First-principles data

Formula	System	Functional	Remark	Ea from the adsorbed reactant [eV]
reaction Ru(CH2CHCHCH2)(PhEt)* → Ru(CH2CHCHCH2)* + PhEt* on Ru(10-15) precovered with 5.9 CO per nm²	1.69 nm² cell, PhEt: ethylbenzene	rev-vdW-DF2	this method missed its lab check on clean surfaces' barriers; an adsorbed state may be short-lived; the saddle is mainly another motion than the bond's breaking	0.05